DFT results

wurtzite BeO (space group No. 186), boron–hydrogen complex (B_{Be}–Hᵢ), charge -4, C1 symmetry / r2SCAN (remark: the structure may be metastable in r2SCAN) / bond length r(B–H) in the defect centre 1.155 angstrom / net μ_spin 0 Bohr magnetons